Simulation summary

Crystal & Space group & Theory & Remark & Energy of mixing from NaScNCl and LiScNCl in the R3m structure [meV/atom] \\
\hline
Na$_2$LiSc$_3$N$_3$Cl$_3$ & Cm & revPBE & doubtful: it includes the strain energy of another functional's geometry & -1.331 \\